DFT results

Formula	Space group	Case	Method	Result
FeGa5 intermetallic	I4/mcm	-	r²SCAN	electronic DOS in a window of about ±0.4 eV centered on the Fermi energy 0.390 states/eV per atom; spin polarisation of the electronic states near the Fermi level -36.27 %; maximum local spin moment 1.797 μ_B
Ti4MnIr intermetallic	-	(110)-oriented slab, ≈8 Å thick, Ir → Cu substitution at the outermost Ir sites	PBEsol	electronic DOS in a window of about ±0.2 eV centered on the Fermi energy 0.983 states/eV per atom